DFT results

orthorhombic PbO (space group Pnma, #62), 300 K
functional: r²SCAN+rVV10
cubic forces at classical thermal displacements percent of harmonic: 18
four phonon percent of heat carrying phonons scattering: 14
tunnelling percent of conductivity: 6

cubic ZnCr₂O₄ (space group Fd-3m, #227), 600 K
functional: r²SCAN+U
cubic forces at classical thermal displacements percent of harmonic: 22
four phonon percent of heat carrying phonons scattering: 11
tunnelling percent of conductivity: 3

orthorhombic ScNbPd₂Sn₂ (space group Pmn2₁, #31), 600 K
functional: DFT (r2SCAN)
cubic forces at classical thermal displacements percent of harmonic: 22
four phonon percent of heat carrying phonons scattering: 6
tunnelling percent of conductivity: 3

monoclinic ordered Mg₀.₁₂₅Zn₀.₈₇₅O (space group Cm, #8), 300 K
functional: DFT (r2SCAN)
cubic forces at classical thermal displacements percent of harmonic: 21
four phonon percent of heat carrying phonons scattering: 10

trigonal Ca₃Se₂S (space group P-3m1, #164), 600 K
functional: r²SCAN+rVV10
cubic forces at classical thermal displacements percent of harmonic: 25
four phonon percent of heat carrying phonons scattering: 16
tunnelling percent of conductivity: 5

rock-salt ScN, 600 K
functional: DFT (r2SCAN)
cubic forces at classical thermal displacements percent of harmonic: 15
four phonon percent of heat carrying phonons scattering: 11
tunnelling percent of conductivity: 2

cubic NbRh₃ (space group Pm-3m, #221), 600 K
functional: DFT (r2SCAN)
cubic forces at classical thermal displacements percent of harmonic: 19
four phonon percent of heat carrying phonons scattering: 36
tunnelling percent of conductivity: 1

orthorhombic TmPS (space group Pnma, #62), 300 K
functional: DFT (r2SCAN)
cubic forces at classical thermal displacements percent of harmonic: 16
four phonon percent of heat carrying phonons scattering: 6
tunnelling percent of conductivity: 3

tetragonal MgIn₂Te₄ (space group I-4, #82), 600 K
functional: r²SCAN+rVV10
cubic forces at classical thermal displacements percent of harmonic: 29
four phonon percent of heat carrying phonons scattering: 19
tunnelling percent of conductivity: 5

cubic CuZnCr₄S₈ (space group F-43m, #216), 300 K
functional: DFT (r2SCAN)
cubic forces at classical thermal displacements percent of harmonic: 17
four phonon percent of heat carrying phonons scattering: 5
tunnelling percent of conductivity: 1

AsPO4 (space group Pnma), at 300 K
functional: r²SCAN+rVV10
cubic forces at classical thermal displacements percent of harmonic: 13
four phonon percent of heat carrying phonons scattering: 14
tunnelling percent of conductivity: 7

rhombohedral Y₃In₃ZrTe₈ (space group R-3m, #166), 300 K
functional: r²SCAN+rVV10
cubic forces at classical thermal displacements percent of harmonic: 22
four phonon percent of heat carrying phonons scattering: 11
tunnelling percent of conductivity: 13

tetragonal HfTi₂Pd₄Sb₄ (space group I-42m, #121), 600 K
functional: DFT (r2SCAN)
cubic forces at classical thermal displacements percent of harmonic: 23
four phonon percent of heat carrying phonons scattering: 7
tunnelling percent of conductivity: 3

SrMn(PO4)2 (space group P-3), at 600 K
functional: r²SCAN+U
cubic forces at classical thermal displacements percent of harmonic: 19
four phonon percent of heat carrying phonons scattering: 27
tunnelling percent of conductivity: 38

monoclinic KAu(IO₃)₄ (space group C2, #5), 300 K
functional: DFT (r2SCAN)
cubic forces at classical thermal displacements percent of harmonic: 16
four phonon percent of heat carrying phonons scattering: 19
tunnelling percent of conductivity: 32

tetragonal FeGeMoO₆ (space group P4₂nm, #102), 600 K
functional: r²SCAN+U
cubic forces at classical thermal displacements percent of harmonic: 19
four phonon percent of heat carrying phonons scattering: 7
tunnelling percent of conductivity: 15